{"compound": "underdense amorphous InGaZnO4 of density 4.75 g/cm³", "system": "In atom (bonded to 5 O and 1 H; to 5 O without the defect; 1.92 Å from the defect) at interstitial H (charge -1; as H on metal; nearest metals In at 1.9 Å, In at 1.9 Å, Ga at 3.2 Å, Ga at 3.2 Å and Zn at 3.3 Å)", "method": "r²SCAN", "remark": "such values missed their lab check, which had only other elements; a learned potential made the glass; usually not the lowest form at this charge; includes a lasting rearrangement of the glass", "quadrupole coupling constant C_Q of ¹¹⁵In [MHz]": -152, "electric field gradient asymmetry parameter": 0.45}
{"compound": "α-cristobalite SiO2(101) with 4.9 single silanols per nm²", "system": "Cl atom (in C2H5Cl2HfO2; bonded to Hf; one of 2 alike) of the adsorbed product of the step O-HfCl3* + glycol → O-HfCl2(OCH2CH2OH)* + HCl (earlier: HfCl4 binds at O-H and loses Cl as HCl), coverage 0.61 per nm²", "method": "HSE06 ΔSCF on r2SCAN+rVV10 geometries", "remark": "not checked against measurements; the product may have lower forms", "Cl 2p3/2 core-level shift (CLS) from the line of Cl bound to Hf in gas-phase HfCl4 [eV]": -1.51}